DFT results

ωB97M-V//r2SCAN+rVV10 gives the reaction Ti* + CH3OH(g) → Ti(OCH3)* + H* (on O) at a top Ti atom (originally bonded to 5 O) on clean (110) facet of rutile-structured TiO2 (1.15 nm² supercell) (remark: not checked against measurements; sensitive to the slab's thickness) a ΔE of ligand uptake of -1.57 eV.
transition-state theory on HSE06-D3(BJ)//r2SCAN+rVV10 with a ωB97M-V cluster correction gives the etch step (*N)SnF3 + H2O(g) → *NH + SnF3(OH)(g) (H2O breaking the last Sn-N back bond; once the site has reacted with 2 HF; Sn in place of the reacting Si atom; the site also has a dative bond to *NH; the site also has a dative bond to *NH2) on β-Si3N4(0001) (NH2: 6.0 nm⁻², NH: 6.0 nm⁻²) (cell area 1.50 nm²) (remark: r2SCAN+rVV10 missed its lab check on barriers; the products lie above the transition state) a log base 10 of the number of barrier crossings per second per open site from the gas at 25 °C and 1 Torr of -15.6, a log base 10 of the number of barrier crossings per second per open site from the gas at 250 °C and 1 Torr of -8.0, a log base 10 of the number of barrier crossings per second per open site from the gas at 600 °C and 1 Torr of -3.8, a common logarithm of the rate coefficient in s⁻¹ for crossing the barrier from the adsorbed state at 25 °C of -13.1, a common logarithm of the rate coefficient in s⁻¹ for crossing the barrier from the adsorbed state at 250 °C of -2.3 and a common logarithm of the rate coefficient in s⁻¹ for crossing the barrier from the adsorbed state at 600 °C of 3.5.
r2SCAN+rVV10 predicts that the etch step (*Si)3SiH + HF(g) → (*Si)3SiF + H2(g) (HF replacing H) on Si(111), with one H on each top Si atom (1.15 nm² cell) (remark: not checked against measurements) has an energy of adsorption before the reaction step (negative if bound) of -0.14 eV, an energy change of reaction, separated reactants to products after desorption of -1.02 eV, a reaction energy to the adsorbed products, referenced to the separated reactants, excluding desorption of -1.06 eV and an energy change on desorption of the gaseous product of 0.03 eV.
rev-vdW-DF2 predicts that an ordered monolayer of the phosphonic acid C12H24F3O3P (R-PO(OH)2 → RPO3H* + H*, R = 12,12,12-trifluorododecyl, H* on a surface anion) on bare α-Al2O3(0001) (3.41 molecules per nm², 2 per cell) (remark: this kind of calculation missed its lab check; such changes were mostly too negative; protons moved, so the layer isn't quite the equation's product; includes a rearrangement of the surface) has a work function change upon coating (vacuum level shift, no band bending) of 0.18 eV.
HSE06 gives oxygen vacancy with 2 incorporated fluorine atoms near the interface of amorphous SiO2 on amorphous InGaZnO4 (6.4 angstroms inside the InGaZnO4 (amorphous) from interface 1) (remark: one site in one model; not checked against measurements) an energy required to remove 2 F as free atoms, with the charge staying at 0 of 9.28 eV.
HSE06 on r2SCAN geometries predicts that an O atom (bonded to 2 In and 2 Zn; 2.72 Å from the defect) at interstitial H (charge +1; as a hydroxyl; nearest metals Zn at 2.3 Å, Zn at 2.4 Å, Zn at 2.4 Å, In at 2.5 Å and Ga at 3.0 Å) in amorphous phase of In-Ga-Zn-O with 4:2:3 cation stoichiometry (remark: such values missed their lab check; a learned potential made the glass; the sign means little, as η is near 1) has a ¹⁷O NMR quadrupolar coupling parameter C_Q of 1.69 MHz.
HSE06 on r2SCAN geometries gives an O atom (bonded to 2 In, 1 Ga and 1 Zn; 3.98 Å from the defect) at interstitial H (charge -1; as H on metal; nearest metals In at 1.8 Å, In at 1.9 Å, In at 2.6 Å, Zn at 3.2 Å and In at 3.6 Å) in a-InGaZnO4 obtained at a quenching rate of 270 K ps⁻¹ (remark: such values missed their lab check; a learned potential made the glass; usually not the lowest form at this charge) a ¹⁷O NMR quadrupolar coupling parameter C_Q of -3.51 MHz.
scalar-relativistic ωB97M-V predicts that a free pair of neutral indium atoms (state: lowest found, energy reference: free atoms) (remark: not checked against measurements) has a two-body interaction energy at 0.35 Å separation of 9062.7 eV, a two-body interaction energy at 0.4 Å separation of 6278.1 eV, a two-body interaction energy at 0.45 Å separation of 4555.6 eV, a two-body interaction energy at 0.5 Å separation of 3397.9 eV, a two-body interaction energy at 0.6 Å separation of 1935.5 eV and a two-body interaction energy at 0.7 Å separation of 1116.2 eV.
vdW-DF2 predicts that MoO2Cl2 adsorbed on bare Ir(111) (coverage 0.98 per nm², reacted: split into MoO2Cl (on Ir) and Cl (on Ir), 1 Mo-Cl bond opened) (remark: the same calculation in r2SCAN+rVV10 missed its lab check; other products may be lower) has a reactive chemisorption energy, gas-phase reference (negative = exothermic) of -1.21 eV.
PBE0-D3(BJ)//ωB97X-D3(BJ) predicts that the precursor complex for the gas-phase GaF3 + SiCl2 → Ga(SiCl2F)F2 insertion (S = 0) (remark: not checked against measurements) has a 298 K enthalpy referenced to the isolated reactants of -132.7 kJ/mol.
r2SCAN+SOC predicts that B2OsY (space group Pnma) (r2SCAN-optimized geometry with lattice parameters b < a < c) has a ρ₀λ product along a (constant mean free path approximation) of 47.2 ×10⁻¹⁶ Ω m², a resistivity–mean free path product for transport along b, constant-λ approximation of 47.7 ×10⁻¹⁶ Ω m², a product of bulk resistivity and electron mean free path for current along c, with constant mean free path of 56.6 ×10⁻¹⁶ Ω m² and a ρ×λ figure of merit (constant mean free path, from the isotropic average of the conductivity tensor) of 50.2 ×10⁻¹⁶ Ω m².
RPBE//rev-vdW-DF2 predicts that surface-bound CH3CH on silicon-terminated tetragonal MoSi2(112) (remark: the same calculation in rev-vdW-DF2 missed its lab check) has a ΔE_form (ref. CH4(g) and H2(g)) of 1.84 eV.
rev-vdW-DF2 predicts that substitutional Ag at a site 0.7 Å below the Ru(10-10) surface has a h_Ag above the clean-surface top atomic plane of -0.37 Å, an off-site displacement of Ag of 0.32 Å, a d_min(Ag–Ru) of 2.68 Å, an AIM atomic charge q_Ag of -0.16 e and a Δr_max (host atoms) of 0.12 Å.
PBEsol (partly with r2SCAN force constants) + T-matrix and Boltzmann transport gives Hf_{Zn} in B4 OZn (charge state +2, free-carrier scattering neglected, defect concentration 1 × 10²⁰ cm⁻³, directionally averaged) (remark: the same calculation in r2SCAN missed its lab check on dopants that give free carriers; the change in the bonds probably reaches beyond the atoms calculated) a κL (300 K, defect mass perturbation only) of 30.9 W/m-K.
transition-state theory on rev-vdW-DF2//r2SCAN+rVV10 predicts that the reaction SiH4(g) → SiH3* + H* (dissociative adsorption) at the two atoms of one dimer (bare Si and bare Si) on clean Si(001)-(2×1) with a single subsurface As dopant atom just under the site (2.36 nm² supercell) (remark: r2SCAN+rVV10 missed its lab check on barriers) has a log10 of the rate coefficient in s⁻¹ for crossing the barrier out of the adsorbed state at 800 °C of 10.4.
ωB97X-D3(BJ) gives AlCl3 + SiH(CH3)3 → AlHCl2 + SiCl(CH3)3 (gas-phase ligand exchange) an activation entropy at 298 K and 1 bar relative to the separated reactants on the singlet surface of -160.1 J/(mol K) and a ZPE contribution to ΔH‡ relative to the separated reactants on the singlet surface of 4.1 kJ/mol.
r²SCAN predicts that interfacial Co at coincident Ru(0001)/3C-SiC(111) (Si-terminated) (A = 0.76 nm² per solute, coincidence lattice of 4:3 surface meshes, azimuthal rotation 30°, SiC strained by 1.4% and 1.4%) (remark: this method missed its lab check; an idealized interface, with no sites tried inside the SiC; includes a transfer of charge that parted faces wouldn't have) has a ΔW_sep per solute atom (Rice-Wang), solute on the SiC fracture surface, negative for embrittlement of 0.30 eV and a shift in the work of separation per unit interface area due to segregation, for cleavage leaving the solute on SiC of 0.06 J/m².
HSE06+rVV10 on r2SCAN+rVV10 geometries gives single Ir atom on free-standing monolayer 1H-MoTe2 with a single Mo vacancy (as adsorbed, periodic sheet model with 62 atoms) a HOMO energy relative to the vacuum level on the atom's side of -5.04 eV and a bottom empty electronic level, measured from the vacuum level on the side where the atom sits of -4.29 eV.
HSE06 on r2SCAN+rVV10 geometries predicts that Nd-substituted Pbca HfO2 (antipolar orthorhombic), Nd/(all cations) = 12.5%, compensating O vacancy site fraction = 3.12% (cell and ions relaxed to zero stress, single Hf28Nd4O62 SQS cell) (remark: not checked against measurements; the polar phase is strongly distorted; 4f levels left out) has a top of the occupied states relative to that of the polar Pca2_1 phase, anion-aligned of -0.09 eV and a conduction band minimum relative to that of the polar Pca21 phase (aligned at the anions) of -0.05 eV.
r2SCAN-D4/SMD//B3LYP-D4 gives acid hydrolysis of the Si–N bond in the silicon nitride cluster model Si(NH2)2(OH)-NH2 by H3O⁺ in aqueous solution (3 added explicit waters, c(etchant) = 1 mol/L, along the associative path) (remark: this method missed its lab check; ωB97M-V's Si-N barriers are far below those from measured etch rates) a Gibbs energy of activation at 25 °C taken as the largest increase from the reactants or any preceding minimum of 34.2 kJ/mol and a decadic logarithm of the Eyring–Polanyi rate per bond in s⁻¹ at 25 °C with etchant at 1 mol dm⁻³ of 6.8.
detailed balance with unit sticking on rev-vdW-DF2 gives CH3CH2CH3 adsorbed on Si/Ti-terminated C54-TiSi2(131) (axes a < b < c) (remark: this method missed its lab check on binding energies) a log10 of the thermal desorption rate constant k_des in s⁻¹ at 200 °C of 9.0, a log10 of the thermal desorption rate constant k_des in s⁻¹ at 300 °C of 10.1 and a log10 of the thermal desorption rate constant k_des in s⁻¹ at 400 °C of 10.8.
CCSD(T)//ωB97X-D3(BJ) gives the gas-phase ion-pair formation e⁻ + Zr(OiPr) → Zr⁺ + OiPr⁻ + e⁻ (remark: not checked against measurements; an atom's spin-orbit lowering may be too small) a thermodynamic threshold (T = 0 K) of 9.86 eV.
GGA-PBEsol predicts that a (110) superlattice of perovskite SrTiO3 and BaTiO3 (2 and 2 cation planes in turn, stress-free, space group Pc, pseudocubic axes a ≤ b) (remark: not checked against measurements) has an a-axis length of 3.945 Å, a b of 3.945 Å, a unit-cell dimension c of 3.935 Å, a V_cell/Z of 61.23 Å3, an average bond angle at the anions bridging octahedra of 173.7 degrees and a largest departure of a unit-cell angle from 90° of 0.2 degrees.
ωB97X-D3(BJ) gives gaseous Al(OMe)3 (name: trimethoxoaluminium) a ZPE of 3.464 eV.
r2SCAN+rVV10 gives the (110) facet of Al an E_vac − EF of 4.03 eV.
B3LYP-D4/C-PCM predicts that the first transition structure in the reaction where the OH⁻ anion cleaves the Si–N bond of Si(NHSiH3)2(NH2)–NH2 (a molecular model of silicon nitride) in water (3 further explicit waters, etchant at 1 mol/L, associative path; at this point: Si-O forms) has a d(Si–N) for the bond to the leaving group of 1.754 Å, a modulus of the imaginary frequency ωi of 134 cm⁻¹, a length of the partially formed Si-O bond of 2.524 Å and a ∠(incoming group···central atom–leaving group) of 78 degrees.
ωB97M-V/C-PCM//B3LYP-D4 predicts that the wet-etch reaction in which HF in water breaks the Si-Si bond of silicon modeled as a Si(OH)3-SiH3 cluster (1 further explicit water, etchant at 1 mol/L, an alternative to the lowest path found, associative path) (remark: this method missed its lab check) has a Gibbs energy of activation at 25 °C taken as the largest increase from the reactants or any preceding minimum of 114.8 kJ/mol.
GGA-PBEsol gives a single W adatom on clean AlN(10-10) (remark: the same calculation in r2SCAN+rVV10 missed its lab check on barriers; assumes that the spin changes freely along the path) a lowest-barrier direction's hop activation energy of 0.689 eV and an adatom migration barrier for hopping in the second most favorable direction of 2.760 eV.
r2SCAN+rVV10 gives a freestanding (011)-oriented monoclinic ZrO2 (P21/c) thin film with a thickness of 8 cation layers (after adsorption of 1 HCl per 38 Å² on each of the two surfaces) (remark: not checked against measurements) a d_1,2 (cation layers numbered from the surface, mean of both surfaces) of 1.427 Å, a d_2,3 (cation layers numbered from the surface, mean of both surfaces) of 2.204 Å, a d_3,4 (cation layers numbered from the surface, mean of both surfaces) of 1.537 Å and a d_4,5 (cation layers numbered from the surface, mean of both surfaces) of 2.164 Å.
rev-vdW-DF2 predicts that the reaction MoO2(acac)2* + O* → MoO2(CH3C(O)CHC(CH2)O)(acac)* + OH* on Mo(111) (acac: acetylacetonate) (remark: this method puts whole depositions too far uphill) has a reaction energy relative to isolated adsorbed species, without coadsorbate interactions of -0.64 eV.
PBEsol on HSE06 geometries predicts that Zr on Hf's site in monoclinic HfO2 (space group P21/c) (charge -1, spin 1/2, about C1 symmetry, nucleus: O with 3 Hf at 2.12 to 2.24 Å and 1 Zr at 2.25 Å, 2.25 Å from the atom with the most spin) has an isotropic ¹⁷O hyperfine constant A_iso of 1.65 MHz, a ¹⁷O dipolar hyperfine coupling T (A∥ = a_iso + 2T) of -5.01 MHz and a Voronoi atomic spin population ρ of 0.064 electrons.
RPBE on rescaled r2SCAN geometries predicts that a substrate-free layer, 0.5 nm thick, parallel to the (100) plane of NbP (space group I41md) (thickness 3 ML, temperature 300 K, current direction [001]) (remark: not checked against measurements; functionals differ widely on its moments) has a ballistic conductance per unit width at E − EF = -0.2 eV of 1.72 G₀/nm, a ballistic conductance per unit width at E − EF = -0.1 eV of 1.36 G₀/nm, a ballistic conductance per unit width at E − EF = +0.1 eV of 1.32 G₀/nm and a ballistic conductance per unit width at E − EF = +0.2 eV of 1.30 G₀/nm.